First-principles data

Ac4Ga2PN5 (C2/c) was studied in r2SCAN+rVV10, where its bulk modulus K equals 102 GPa.
Within HSE06, K3Sr16Sm5SbAsS22 (Cm, No. 8) (remark: 4f levels left out) is found to have a calculated energy gap of 1.96 eV.